formula, symmetry, functional, result
Ti5C3As2, "R-3m, rhombohedral", DFT (r2SCAN), imaginary part of the dielectric constant due to interband transitions at 0.5 eV 57; imaginary part of the dielectric constant due to interband transitions at 0.75 eV 32; imaginary part of the dielectric constant due to interband transitions at 1 eV 27; imaginary part of the dielectric constant due to interband transitions at 1.25 eV 25; imaginary part of the dielectric constant due to interband transitions at 1.5 eV 24; imaginary part of the dielectric constant due to interband transitions at 2 eV 18
Ba3LaSe4, "Cmmm, orthorhombic", r2SCAN+rVV10, imaginary part of the dielectric constant due to interband transitions at 0.5 eV 0.34; imaginary part of the dielectric constant due to interband transitions at 0.75 eV 1.2; imaginary part of the dielectric constant due to interband transitions at 1 eV 0.46; imaginary part of the dielectric constant due to interband transitions at 1.25 eV 1.0; imaginary part of the dielectric constant due to interband transitions at 1.5 eV 1.0; imaginary part of the dielectric constant due to interband transitions at 2 eV 0.29
Y4NiTe2Se, "P2/m, monoclinic", r2SCAN+rVV10, imaginary part of the dielectric constant due to interband transitions at 0.5 eV 40; imaginary part of the dielectric constant due to interband transitions at 0.75 eV 25; imaginary part of the dielectric constant due to interband transitions at 1 eV 13; imaginary part of the dielectric constant due to interband transitions at 1.25 eV 8.1; imaginary part of the dielectric constant due to interband transitions at 1.5 eV 6.0; imaginary part of the dielectric constant due to interband transitions at 2 eV 7.1
ZrGeSi, "Cmcm, orthorhombic", DFT (r2SCAN), imaginary part of the dielectric constant due to interband transitions at 3 eV 22; imaginary part of the dielectric constant due to interband transitions at 5 eV 13
YMgRhSi2, C2/m, DFT (r2SCAN), imaginary part of the dielectric constant due to interband transitions at 0.5 eV 34; imaginary part of the dielectric constant due to interband transitions at 0.75 eV 29; imaginary part of the dielectric constant due to interband transitions at 1 eV 25; imaginary part of the dielectric constant due to interband transitions at 1.25 eV 19; imaginary part of the dielectric constant due to interband transitions at 1.5 eV 17; imaginary part of the dielectric constant due to interband transitions at 2 eV 18
MgPd3, P63/mmc, DFT (r2SCAN), imaginary part of the dielectric constant due to interband transitions at 3 eV 10; imaginary part of the dielectric constant due to interband transitions at 5 eV 5.0
Co2VSi, Fm-3m, DFT (r2SCAN), imaginary part of the dielectric constant due to interband transitions at 3 eV 44; imaginary part of the dielectric constant due to interband transitions at 5 eV 9.0
TiVNi, P4/nmm, DFT (r2SCAN), imaginary part of the dielectric constant due to interband transitions at 3 eV 23; imaginary part of the dielectric constant due to interband transitions at 5 eV 8.8